First-principles data

| Formula | Space group | Case | Functional | Result |
|---|---|---|---|---|
| As1 Ni1 Sc2 | Amm2 | -1% (001) biaxial strain | r2SCAN+rVV10 | density of states within about 0.2 eV of the Fermi level 0.527 states/eV per atom; mean Fermi velocity 3.085 10⁵ m/s |
| ordered Hf0.5Zr0.5Al | Amm2 | - | DFT-r2SCAN | density of states within about 0.2 eV of the Fermi level 0.569 states/eV per atom; mean Fermi velocity 4.863 10⁵ m/s; Drude plasma energy (mean over directions) 4.675 eV; resistivity times mean free path, ρλ (mean over directions) 12.60 10⁻¹⁶ Ω m² |
| ordered Sn0.2Si0.8 | Imma | using the GeSi4 cell parameters | mTASK | density of states within about 0.2 eV of the Fermi level 0.067 states/eV per atom |
| Co3 Si1 | Pm-3m | +1.5% (111) biaxial strain | MGGAC | density of states within about 0.2 eV of the Fermi level 0.641 states/eV per atom; mean Fermi velocity 2.945 10⁵ m/s; spin polarisation near the Fermi level -27.39 %; largest spin moment on one atom 1.402 μB |
| Ag1 Au4 Sn3 | Pmm2 | uniaxially strained by -2% along [001] | DFT-PBEsol | density of states within about 0.2 eV of the Fermi level 0.380 states/eV per atom |
| Ge1 Pt1 Si1 | F-43m | - | PBEsol+SOC | density of states within about 0.2 eV of the Fermi level 0.459 states/eV per atom |
| Nb1 Ru3 Ta1 Ti1 | P3m1 | - | DFT-PBEsol | density of states within about 0.2 eV of the Fermi level 1.210 states/eV per atom; elastic constant C11 335.5 GPa; elastic constant C12 227.2 GPa; elastic constant C13 197.0 GPa; elastic constant C33 363.6 GPa; elastic constant C44 25.72 GPa |
| Mg3Ga | Pm-3m | - | DFT (LDA) | density of states within about 0.2 eV of the Fermi level 0.381 states/eV per atom; mean Fermi velocity 10.31 10⁵ m/s; Drude plasma energy (mean over directions) 8.058 eV; resistivity times mean free path, ρλ (mean over directions) 8.603 10⁻¹⁶ Ω m² |